Within DFT-PBEsol, the band of the rock of CH3 bonded to C (mixed with the O-C stretch of CH2 bonded to C and O; C-C stretch of CH3 bonded to C; the 2nd highest in wavenumber of 3 such; 3 modes per cell) at the reacting site after the step O-H* + Si(OEt)4 → O-Si(OEt)3* + EtOH on amorphous InGaZnO4 with 6.9 OH per nm² (1.2 nm² cell) (remark: such values missed their lab check in r2SCAN+rVV10; one small patch, and a learned potential made the glass; the product may have lower forms) is found to have a harmonic wavenumber (intensity-weighted mean) of 1093 cm-1.
C-doped GaAlAs2 (P-4m2, 1.4×10²¹ cm⁻³, 6.25% of As sites substituted) (ordered-alloy model without spin-orbit coupling, periodic arrangement of neutral dopant atoms, undoped bulk r2SCAN cell dimensions) was studied in TASK on r2SCAN geometries (remark: not checked against measurements), where its shift on doping of the lowest level into which the conduction band edge splits equals -0.067 eV, its spectral weight of the lowest level into which the conduction band edge splits equals 47 %, its shift on doping of the second-lowest level into which the conduction band edge splits equals 0.112 eV and its spectral weight of the second-lowest level into which the conduction band edge splits equals 49 %.
the dissociation of adsorbed HCOOH into adsorbed COOH and H on the Rh(111) surface precovered with 1.9 MeCp ligands per nm² (simulation cell of 1.57 nm² in the surface plane) was studied in harmonic transition-state theory on rev-vdW-DF2 (remark: this method missed its lab check on clean surfaces' barriers), where its log10 of the forward rate constant in s⁻¹ (200 °C) equals 9.2, its log10 of the forward rate constant in s⁻¹ (300 °C) equals 9.8, its log10 of the forward rate constant in s⁻¹ (400 °C) equals 10.2 and its log10 of the backward rate constant in s⁻¹ (300 °C, per site at unit coverages) equals 2.6.
Within DFT-PBEsol, perovskite CaTiO3 with 2 Na for Ca and 2 Ta for Ti in 8 formula units (one quasi-random cell, stress-free, space group P1, pseudocubic axes a ≤ b ≤ c) (remark: not checked against measurements) is found to have a lattice constant a of 3.822 Å, a lattice constant b of 3.825 Å, a lattice constant c of 3.844 Å and a volume per formula unit of 56.18 Å³.
A defect pair of a F dopant on a C site and a vanadium dopant on a Si site in 4H-silicon carbide (global-minimum configuration found for each charge state) was studied in DFT-r2SCAN (remark: not checked against measurements), where its relaxation volume (charge +2, Fermi level at the valence band top) equals 8.2 Å³, its relaxation volume (charge +2, Fermi level at the conduction band bottom) equals 8.9 Å³, its slope of the formation energy with tensile biaxial strain in the (001) plane (charge +2, Fermi level at the valence band top) equals -297 meV/%, its slope of the formation energy with tensile strain under uniaxial stress along [100] (charge +2, Fermi level at the valence band top, minimum over orientations) equals -121 meV/% and its slope of the formation energy with tensile strain under uniaxial stress along [100] (charge +2, Fermi level at the valence band top, maximum over orientations) equals -118 meV/%.
A Cl atom (no bond to the surface; accepting 3 H bonds from O) of reacted HCl (split into Cl (with no bond to the surface) and H (on O)) on hydroxylated α-Al2O3(0001), with 5.1 terminal OH and 5.1 bridging OH per nm² (coverage 0.73 per nm²) was studied in PBEsol ΔSCF on r2SCAN+rVV10 geometries (remark: not checked against measurements; other products may be lower), where its core-level Cl 2p3/2 binding-energy shift (relative to Cl bonded to H in gaseous HCl) equals -3.02 eV.
the oxidative addition reaction Pt(CH2CHCH2)2 + GeH4 → PtH(CH2CHCH2)2(GeH3) in the gas phase was studied in PBE0-D3(BJ)//ωB97X-D3(BJ) (remark: the same calculation in ωB97M-V missed its lab check on transition metals' reaction enthalpies), where its reaction enthalpy at 298 K equals -16.9 kJ/mol.
Within DFT-HSE06, interstitial Ar in rhombohedral Bi2Se3 (space group R-3m) is found to have a distance from the Ar atom to its nearest neighbour, Se (charge 0) of 3.02 Å.